DFT results

r2SCAN meta-GGA gives OsCuBa2O6 (space group #139) an E_form of -1.95 eV atom⁻¹.
r2SCAN meta-GGA predicts that GaMnV2 (space group #71) (nonmagnetic calculation) has an E_form of -0.13 eV atom⁻¹.
r2SCAN meta-GGA gives Sc5S7 (space group P-1) an E_form of -2.20 eV atom⁻¹.
r2SCAN meta-GGA predicts that CrTlS2 (space group #160) has an E_form of -0.84 eV atom⁻¹.
r2SCAN meta-GGA predicts that Nb2SrO4 (space group #57) has an E_form of -2.89 eV atom⁻¹.
rev-vdW-DF2 gives brucite (MgO2H2) an E_form of -1.82 eV atom⁻¹. In the lab, MgO2H2 (P-3m1) shows a formation enthalpy of -925 kJ/mol (298 K).
r²SCAN+rVV10 gives SnGe3Te4 (space group #221) an E_form of -0.06 eV atom⁻¹.
r²SCAN+rVV10 predicts that NaKCl2 (space group #166) has an E_form of -2.20 eV atom⁻¹.
r²SCAN+rVV10 gives Ba2InSbS5 (space group Pnma) an E_form of -1.44 eV atom⁻¹.
r²SCAN+rVV10 predicts that Sb2SeS2 (space group Pnma) has an E_form of -0.22 eV atom⁻¹.
r2SCAN meta-GGA gives Nb2SiC (space group #194) an E_form of -0.61 eV atom⁻¹.
r²SCAN+U predicts that Hf4Cu3SrO12 (space group #204) has an E_form of -2.89 eV atom⁻¹.
optB86b-vdW predicts that CdHf (space group #129) has an E_form of -0.10 eV atom⁻¹.
r2SCAN meta-GGA gives KO3 (space group I4/mcm) an E_form of -0.67 eV atom⁻¹. Experiment gives it a formation enthalpy of -259.4 kJ/mol, or -0.67215 eV/atom (298 K).
r2SCAN meta-GGA predicts that stannite CdCu2SiTe4 (space group #121) has an E_form of -0.23 eV atom⁻¹.
r2SCAN meta-GGA predicts that MgSc3C4 (space group #71) has an E_form of -0.46 eV atom⁻¹.
HSE06+D3 gives ZrAsS (space group #71) an E_form of -1.50 eV atom⁻¹.
r2SCAN meta-GGA predicts that V4KO8 (space group #87) has an E_form of -2.62 eV atom⁻¹.
r2SCAN meta-GGA gives AlTaTiC (space group #164) an E_form of -0.70 eV atom⁻¹.
r2SCAN meta-GGA gives FeAu3 (space group P4/mmm) an E_form of 0.12 eV atom⁻¹.
r²SCAN+rVV10 gives BiLa (space group #225) an E_form of -1.30 eV atom⁻¹. In the lab, it shows a formation enthalpy of -53 kcal/mol, or -1.15 eV/atom (NaCl type).
r²SCAN+rVV10 predicts that Zn2CdCaTe4 (space group #121) has an E_form of -0.74 eV atom⁻¹.
r2SCAN meta-GGA gives C-type Gd2O3 an E_form of -3.72 eV atom⁻¹. When Gd2O3 (Ia-3) is measured, the formation enthalpy is -1819.6 kJ/mol (298.15 K).
r2SCAN meta-GGA predicts that TiMg3BaN4 (space group #2) has an E_form of -1.19 eV atom⁻¹.
r2SCAN meta-GGA predicts that AuInO2 (space group P63/mmc) has an E_form of -1.17 eV atom⁻¹.
HSE06+D3 gives kesterite-type ZnCu2GeTe4 an E_form of -0.22 eV atom⁻¹.
r2SCAN meta-GGA gives ZnCd2Se3 (space group #36) an E_form of -0.79 eV atom⁻¹.
r2SCAN meta-GGA predicts that ilmenite-type MnMgO3 has an E_form of -2.46 eV atom⁻¹.
r2SCAN meta-GGA predicts that Fe2Mn3Si3 (space group #193) has an E_form of -0.36 eV atom⁻¹.
r2SCAN meta-GGA predicts that TiGeO4 (space group P-421m) has an E_form of -2.52 eV atom⁻¹.
r2SCAN meta-GGA predicts that double perovskite TiMgLa2O6 has an E_form of -3.57 eV atom⁻¹.
r²SCAN+U gives UMnO4 (space group #74) an E_form of -2.99 eV atom⁻¹.